bare Ru(0001) vs. a-HfO2 (6.7 OH/nm²), initial uptake of trichloro(cyclopentadienyl)hafnium with no inhibitor, P_prec = 10 Pa
functional: transition-state theory on rev-vdW-DF2//r2SCAN+rVV10 (no better than guessing on published processes)
remark: this method missed its lab check on sticking probabilities; first steps on ideal surfaces, not a film's selectivity; one patch of a glass that a learned potential made; this approach missed its lab check on selectivity; uptake on HfO2 may be too high; uptake on Ru(0001) may be too high
log10 of the uptake rate on Ru(0001) over that on HfO2 (150 °C): 0.0
log10 of the uptake rate on Ru(0001) over that on HfO2 (250 °C): 0.0
log10 of the uptake rate on Ru(0001) over that on HfO2 (350 °C): 0.0